Computed values

TlSbSe2 (R-3m)
functional: PET-OMat-S (machine-learned potential)
bulk elastic modulus: 36 GPa

Sn2C9Si5 (R3m)
functional: PET-OMat-S (machine-learned potential)
bulk elastic modulus: 153 GPa

BaRhO6I (P312)
functional: PBEsol
bulk elastic modulus: 96 GPa

V2Ru (I4/mmm)
functional: PET-OMat-S (machine-learned potential)
bulk elastic modulus: 222 GPa

Ni4Ag5 (I4/mmm)
functional: MACE-MPA-0 (machine-learned potential)
bulk elastic modulus: 112 GPa

Te2I (C2/m)
functional: rev-vdW-DF2
bulk elastic modulus: 19 GPa

Zr6CBi (R-3)
functional: HISS
bulk elastic modulus: 119 GPa

Hf3TiSe8 (R-3m)
functional: rev-vdW-DF2
bulk elastic modulus: 33 GPa

TiCo4Cu (F-43m)
functional: r2SCAN
remark: doubtful
bulk elastic modulus: 177 GPa

Ba3SrPo4 (Pm-3m)
functional: PBEsol
bulk elastic modulus: 29 GPa

B2 NiAl
functional: PBEsol
bulk elastic modulus: 173 GPa
lab value: bulk modulus 166 GPa

Pt2PbGa2 (P63/mmc)
functional: PBEsol
bulk elastic modulus: 117 GPa

Li2HgSnS2Te2 (C2)
functional: PET-MAD-S 1.6 (machine-learned potential)
bulk elastic modulus: 31 GPa

Mo4Al (I4/m)
functional: PBEsol
bulk elastic modulus: 237 GPa

ZrAuSn (Pnma)
functional: PET-OMAD-S (machine-learned potential)
bulk elastic modulus: 123 GPa

Ni5Si (P-62m)
functional: PET-OMat-S (machine-learned potential)
bulk elastic modulus: 210 GPa